- tetragonal WO₃ (space group No. 129), Ti on the W site (Ti_{W}), 12.5% Ti-doped: HSE06 (remark: doubtful: the run may have ended in a false, metastable or unconverged electronic or spin state) calculated maximum gap around the Fermi energy 2.102 eV, calculated energy separation between the highest filled and lowest empty states 0.000 eV [measured: undoped WO3 (P21/c): band gap 2.7 eV]
- SnMgSb₂ (space group No. 122), In on the Mg site (In_{Mg}), 1 of 10 replaced: r²SCAN+rVV10 calculated maximum gap around the Fermi energy 0.551 eV, calculated energy separation between the highest filled and lowest empty states 0.000 eV
- Al₂BAs₃ (space group No. 119), Ga on the B site (Ga_{B}), 1 of 5 replaced: HSE06 calculated maximum gap around the Fermi energy 1.765 eV, calculated energy separation between the highest filled and lowest empty states 1.765 eV
- In3Ga5N8 (space group Cm): HSE06 calculated maximum gap around the Fermi energy 1.942 eV, calculated energy separation between the highest filled and lowest empty states 1.942 eV